According to r2SCAN+rVV10//rev-vdW-DF2, Mo(N(CH3)2)4 adsorbed on Mo(321) precovered with 5.4 Al per nm² (1.67 nm² cell) (remark: the same calculation in rev-vdW-DF2 missed its lab check on clean surfaces) has an energy of adsorption (negative = exothermic) of -3.03 eV.